gas-phase ion-pair formation e⁻ + StBu → tBu⁺ + S⁻ + e⁻, parent molecule: tert-butanethiyl radical by ωB97M-V//ωB97X-D3(BJ) (remark: not checked against measurements) -> thermochemical threshold Eth(0 K) 7.47 eV
clean Ir(111), surface Ir atom (bonded to 9 Ir, and to C of the adsorbate; 0.1 Å above the adsorbate-free surface's top heavy atom) beside intact adsorbed CoCp(CO)2, at a coverage of 0.98/nm² by r²SCAN ΔSCF on r²SCAN+rVV10 geometries (remark: its lab check passed, but had no case like this; partly dissociated, with a bond stretched by over 18%; at best metastable, as a reacted form is lower) -> binding energy Eb of the iridium 4f7/2 level with respect to the Fermi energy after calibration to one experimental line 60.38 eV, Ir 4f7/2 chemical shift referenced to the substrate's own Ir 4f7/2 line -0.43 eV, initial-state component of the Ir 4f7/2 binding energy shift with respect to the substrate line -0.51 eV, core-hole screening contribution to the Ir 4f7/2 BE shift relative to the substrate signal 0.08 eV
SiH4 adsorbed on the clean RuAl(110) surface, coverage 1.00 per nm², reacted: split into SiH2 (on Ru) and 2 × H (on Ru), 2 Si-H bonds opened by rev-vdW-DF2 (remark: the same calculation in r2SCAN+rVV10 missed its lab check) -> E_ads for reactive adsorption from the gas phase (negative if exothermic) -2.87 eV
OH-covered amorphous SiO2 (4.1 nm⁻²), etch step (*O)SiF3 + HF(g) → *OH + SiF4(g) (HF breaking the last Si-O back bond, with a neighbouring group of the surface as the proton's relay; once the site has reacted with 1 HF), reactant-state bonds at one Si centre: r(Si–F) = 1.56/1.57/1.57 Å, r(Si–O) = 1.59 Å, cell area = 1.45 nm² by RPBE//r²SCAN+rVV10 (remark: not checked against measurements; one patch of a glass that a learned potential made; one site of one small amorphous model; the surface is metastable, as it has a lower form) -> E_ads before reaction (negative = bound) -0.39 eV, ΔEr from isolated reactants to desorbed products -0.26 eV, energy of the separated products relative to the separated reactants, at the most favourable site found -0.54 eV, reaction energy before product desorption, relative to the separated reactants -0.17 eV